| formula | symmetry | case | method | remark | result |
|---|---|---|---|---|---|
| CoCu4 | - | (0001) film, about 10 Å thick ({111} on the underlying cubic axes), with Fe for the outermost Cu | DFT (r2SCAN) | - | density of states within about 0.2 eV of the Fermi energy 0.641 states/eV per atom; spin polarisation near the Fermi level -55.61 %; maximum local spin moment 2.990 μ_B |
| ordered W$_{0.625}$Mo$_{0.375}$(110) surface | #123 | d$_{slab}$ = 8.9 Å | DFT (r2SCAN) | - | mean distance to the closest neighbouring atom 2.668 Å; height difference between the highest and lowest nuclei in the film 6.617 Å; smallest interatomic separation 2.655 Å |
| Ga$_2$S$_2$Te | #109 | $\mathrm{Pd_{Ga}}$, 1-in-12 replacement | rSCAN | doubtful: it includes the strain energy of another functional's geometry | substitution energy 2.8 eV |
| SrAg$_6$F$_8$ | #148 | $\mathrm{V_{Ag}}^{0}$, calculated in a cell of 30 atoms | DFT (PBEsol) | - | cell spin magnetic moment 0.993 μ_B; maximum local spin moment 0.156 μ_B |
| Mn2CoGe | F-43m | Au substituting for Co, 1 in 8 | DFT (r2SCAN) | doubtful: the cells may be in different spin or electronic states, so their differences needn't come from the stated change | lattice constant a 5.964 Å; average distance from the impurity site to the 8 nearest atoms 2.756 Å; relative change in volume per atom 0.831 % |
| Ag₂BeCl₄ | I-42m | - | DFT (r2SCAN) | - | bulk modulus 19 GPa |
| IrCu | C2/m | (100) surface, 10.7 Å film | hybrid DFT (HSE06) | - | density of states within about 0.2 eV of the Fermi energy 0.809 states/eV per atom |
| W$_4$MnCr$_7$Ge$_2$Si$_2$ | #42 | - | DFT (r2SCAN) | - | density of states within about 0.4 eV of the Fermi energy 0.574 states/eV per atom; spin polarisation near the Fermi level -23.97 %; maximum local spin moment 2.687 μ_B; enthalpy of mixing ΔH$_{mix}$ from the P4/mmm end members W$_2$Mn$_4$GeSi and W$_2$Cr$_4$GeSi -0.889 meV/atom |
| ordered Ge$_{0.8}$Si$_{0.2}$(100) surface | #12 | d$_{slab}$ = 5.7 Å, hydrogen termination | DFT (r2SCAN) | - | nucleus-to-nucleus film thickness excluding hydrogen atoms 4.572 Å; d$_{min}$ (non-H atoms only) 2.345 Å |
| Bi$_2$SSe$_2$ | #12 | - | hybrid DFT (HSE06) | - | computed largest energy gap near the Fermi level 1.015 eV; computed gap between the highest occupied and lowest unoccupied levels 1.015 eV |
| HfTiMoCo(110) surface | #216 | d$_{slab}$ = 6.6 Å | DFT (r2SCAN) | - | E$_{surf}$ 2.5 J m⁻² |
| L12 AuCu$_3$ | - | $\mathrm{Ca_{Au}}$, 1-in-8 replacement | DFT (r2SCAN) | - | lattice constant a 3.759 Å; average distance from the impurity site to the 12 nearest atoms 2.726 Å; relative change in volume per atom 2.117 % |
| MoTaTi₄Zr₂Ge₄ | I4mm, #107 | - | DFT (r2SCAN) | - | density of states within about 0.4 eV of the Fermi energy 0.690 states/eV per atom; enthalpy of mixing ΔH$_{mix}$ from the P4mm end members ZrTi$_2$TaGe$_2$ and ZrTi$_2$MoGe$_2$ 4.659 meV/atom |
| MnPd4Al5 | P4/mmm | (110) surface, 4.3 Å film | hybrid DFT (HSE06) | doubtful: it includes the strain energy of another functional's geometry | E$_{surf}$ 1.3 J m⁻² |
| Ba2CdReO6 | Fm-3m | Lu substituting for Ba, 1 in 8 | optB88-vdW | - | density of states within about 0.4 eV of the Fermi energy 0.413 states/eV per atom; spin polarisation near the Fermi level 59.15 %; cell spin magnetic moment 5.044 μ_B; maximum local spin moment 0.908 μ_B |
| HfTa$_4$Nb$_2$C$_7$ | #12 | $\mathrm{N_{i}}^{0}$, vs. pure elements, 28 atoms/cell | hybrid DFT (HSE06) | doubtful: it includes the strain energy of another functional's geometry | formation enthalpy 3.9 eV |